Calculated properties

We ran r2SCAN on the (11-20) facet of In5P2As3 (space group No. 160) (8.5 Å slab) (remark: doubtful: it includes the strain energy of another functional's geometry) and found that its specific surface energy is 0.61 J/m2.

When a neutral titanium monovacancy (V_Ti) (next to 6 N) in Ti5CN4 (space group No. 12) (30-site supercell, all Δμ = 0 relative to the elemental phases) is calculated with PBEsol, the energy of formation is 3.99 eV.

Measurements on bulk BiTeI (P3m1) find an optical gap of 0.46 eV (light polarised E parallel to c, possibly direct transition). When a two-dimensional (2D) nanosheet of bismuth telluroiodide (space group No. 156) (3L) is calculated with revPBE+D3(BJ), the calculated electronic band gap is 0.90 eV.

We ran PBEsol on the (100) facet of MgNiF4 (space group No. 65) (13.2 Å slab) and found that its valence band maximum below the vacuum level is 7.44 eV.

When a neutral tellurium monovacancy (V_Te) (site 4 of 4) in a sheet of Bi2Sb2SeSTe4 (supercell size: 20 atoms) is calculated with PBE (remark: doubtful), the valence band maximum below the vacuum level is 5.29 eV.

When a two-dimensional (2D) nanosheet of carbon (with +2% equibiaxial strain applied in the sheet plane) is calculated with PBEsol, the calculated HOMO-LUMO gap is 0.000 eV.

We ran PBEsol on the (11-20) facet of LiScS2 (space group No. 166) (7.4 Å slab) and found that its calculated minimum vertical band gap is 1.968 eV.

We ran PBE on the (110) surface of L10 NiPd (space group P4/mmm) (3.8 Å film) and found that its electron work function is 4.78 eV.

When substitutional aluminum on the silicon site (Al_Si) (site 4 of 5) in TaSi5C6 (space group No. 156) (on 1 of 20 sublattice sites) is calculated with SevenNet-l3i5 (machine-learned potential), the substitution energy E_sub is 0.73 eV.

Experimentally, the (001) surface of KCl (Fm-3m) has a surface energy of 0.11 J/m² ((001) face, extrapolated to 0 K, cleavage or contact angle). When the (001) facet of potassium chloride (15.6 Å slab) is calculated with PET-OMat-S (machine-learned potential), the specific surface energy is 0.12 J/m2.

When neutral lithium in an interstitial position (Li_i) in CdZn5S6 (space group No. 156) (36-site supercell, all Δμ = 0 relative to the elemental phases) is calculated with PBE, the energy of formation is 0.59 eV.

In the lab, SnO (P4/nmm) shows an electron affinity of 3.8 eV (printed film about 4 nm thick, UPS). We ran revPBE+D3 on a sheet of alpha-SnO (space group P4/nmm) (1 layer) and found that its CBM depth below vacuum is 2.00 eV.

When the (001) surface of Hf2TiC3 (space group Immm) (14.3 Å film) is calculated with PBEsol, the average DOS within approximately ±0.2 eV of the Fermi level is 0.271 states/eV per atom.

We ran r2SCAN on NaCl-type gadolinium monosulfide (remark: not the ground state) and found that its magnetic moment per atom is 3.51 μB per atom.

We ran rev-vdW-DF2 on the (11-20) surface of AlBN2 (space group R3m) (5.7 Å film) and found that its CBM depth below vacuum is 2.84 eV.

Experiment gives undoped NaF (Fm-3m) a band gap of 11.5 eV (approximate value). We ran LDA on a neutral sodium monovacancy (V_Na) in B1 sodium fluoride (supercell size: 32 atoms) and found that its calculated largest gap near EF is 6.136 eV and its calculated HOMO-LUMO gap is 0.000 eV.

When the (110) facet of MgCdSe2 (space group No. 122) (12.7 Å slab) is calculated with PBE+D3 (remark: doubtful: it includes the strain energy of another functional's geometry), the specific surface energy is 0.54 J/m2.

When substitutional zinc on the bismuth site (Zn_Bi) (4-fold site) in a sheet of Bi2OS2 (on 1 of 8 sublattice sites) is calculated with HSE03 (remark: doubtful: the run may have ended in a false, metastable or unconverged electronic or spin state), the calculated largest gap near EF is 0.904 eV, the calculated HOMO-LUMO gap is 0.000 eV, the net μ_spin per cell is 0.393 μB and the max. atomic spin moment ms is 0.002 μB.

We ran PET-OMat-S (machine-learned potential) on a neutral nitrogen monovacancy (V_N) (site 7 of 8) in Ge3Si3N8 (space group No. 6) (28-site supercell, all Δμ = 0 relative to the elemental phases) and found that its energy of formation is 2.17 eV.

When TiWO5 (space group No. 31) is calculated with PBE, the lowest optical-branch frequency at the BZ center (negative for an imaginary mode) is 23.58 cm-1.

We ran r2SCAN+rVV10 on substitutional magnesium on the lithium site (Mg_Li) in lithium hydroxide (space group No. 129) (on 1 of 16 sublattice sites) (remark: doubtful: it includes the strain energy of another functional's geometry) and found that its substitution energy E_sub is 1.50 eV.

When the (100) surface of TaP2 (space group C2/m) (15.4 Å film) is calculated with LAK, the electron work function is 3.82 eV.

When the (110) facet of thortveitite-type magnesium pyroarsenate (10.3 Å slab) is calculated with PBE, the average nearest-neighbor distance is 1.776 Å, the vertical distance between the film's topmost and bottommost nuclei is 9.627 Å and the minimum distance between any two atoms is 1.700 Å.

When a neutral B interstitial in WC-type NbN (space group P-6m2) (under -0.8% of biaxial strain in the (0001) plane, 36-atom cell, N-rich) is calculated with MACE-MPA-0 (machine-learned potential), the energy of formation is 3.13 eV.